Calculated properties

a-SiO2 (4.1 OH/nm²), MoO2Cl2 adsorbed on a full inhibitor layer of butanoic acid (bound by nPrCOOH + OH* → C4H7O2* + H2O; 3.4 per nm²), 1.45 nm² supercell, gas pressure 10 Pa by transition-state theory on optB88-vdW//r2SCAN+rVV10 (remark: not checked against measurements; one patch of a glass that a learned potential made; the slab has a lower form; with estimated vibrations) -> log10 of the equilibrium fractional coverage by the intact molecule, ignoring reactions (400 °C) -7.2